## BaAuO2 [P63/mmc]
HSE06 results
remark: doubtful: a missing or small moment may come from starting with too little spin, or none
density of states N(E) averaged over approximately EF ± 0.2 eV: 1.433 states/eV per atom

## antiperovskite Sr3NBi
PET-MAD-S 1.6 (machine-learned potential) results
polycrystalline longitudinal sound velocity: 4.072 km/s
polycrystalline shear wave velocity: 2.540 km/s
elastic-constant Debye temperature TD: 272.9 K

## TaSiGe2 [P-4m2]
PBEsol results
remark: doubtful: the cell and its end members may not have kept one structure
mixing enthalpy with respect to F-43m SiGe and F-43m TaGe: 150.8 meV/atom

## CaInN [P4/nmm], neutral Ca vacancy, 24-atom cell, from the pure elements
r²SCAN results
E_f: 5.4 eV

## Ga2SiS [I-42d], Ge_Ga, sublattice concentration 1/20
LDA results
remark: doubtful: it includes the strain energy of another functional's geometry
substitution energy: 1.3 eV

## Ti2CF2, neutral V_C in a sheet, 45 atoms per supercell, pure elements as reference
PBEsol results
E_f: 3.0 eV

## Bi2Sb2S3Te3 [P2/m]
r2SCAN+D4 results
average volume per atom: 30 Å3/atom

## Sn2Si5CGe6 [P1], Al_Sn (site 1 of 2), sublattice concentration 1/6
OFR2 results
computed largest energy gap near the Fermi level: 0.488 eV
computed highest occupied to lowest unoccupied eigenvalue gap: 0.000 eV

## SiP [R3m], 2D sheet, 2 monolayers
HSE06+D3 results
remark: doubtful: two programs disagree under rVV10
hole effective mass mh* harmonically averaged over directions: 3.666 mₑ

## CaMg2V2O8 [R3m]
HSE06 results
median photon energy of the optical transitions: 9.081 eV

## Tl3ClBr2 [Immm]
r²SCAN results
formation energy from the elements: -1.1 eV atom⁻¹

## HfB2, (10-11) thin film, thickness ~15 Å, V replacing the outermost Hf atoms
r²SCAN results
work function: 4.8 eV

## 1T-Li2NiO2(0001), slab thickness = 4.9 Å
PBEsol results
specific surface energy: 0.4 J m⁻²

## Ag3AsSe4(100) [Pmn2_1], slab thickness = 4.0 Å
HLE17 results
ionization energy: 6.5 eV

## Zr2CrZn [P4/mmm], Ni_Cr, sublattice concentration 1/8
PBEsol+DMFT results
largest screened d-shell local moment in the paramagnetic phase: 2.734 μB
maximum short-time (τ = 0) d-shell moment: 3.204 μB

## Hf3Ir2Au3 [P-62m], Cd substituting for Au, 1 in 9
LDA results
remark: doubtful: it includes the strain energy of another functional's geometry
substitution energy: 0.5 eV

## WFeCo2 [P4/mmm], Mo_W, sublattice concentration 1/8
r²SCAN results
substitution energy: 0.2 eV

## Ca2C2At [C2/c]
r2SCAN+SOC results
remark: doubtful: it includes the strain energy of another functional's geometry
formation energy from the elements: -0.6 eV atom⁻¹

## CaSn2 [R-3m]
PBEsol results
formation energy from the elements: -0.5 eV atom⁻¹

## LaAg5 [F-43m], neutral La_Ag (16-fold site), 24-site supercell
HSE06 results
density of states N(E) averaged over approximately EF ± 0.4 eV: 0.471 states/eV per atom

## Sr2Ag4ZnAl3 [P-4m2], neutral V_Sr, 40 atoms per supercell, pure elements as reference
MACE-MPA-0 (machine-learned potential) results
E_f: 2.8 eV

## Ga3B5In4P8As4 [C2]
r²SCAN results
mixing enthalpy with respect to Pmm2 Ga2InP2As and Pmm2 B2InP2As: 38.25 meV/atom

## Mg2Pd3Cu3 [Pmmm], neutral Cu vacancy (next to 4 Cu, 4 Mg and 4 Pd), 32-atom cell, from the pure elements
BEEF-vdW results
remark: doubtful: it includes the strain energy of another functional's geometry
E_f: 0.8 eV

## Sc5Co2As [Fmmm], Ge_As, sublattice concentration 1/4
PET-OMAD-S (machine-learned potential) results
substitution energy: 0.8 eV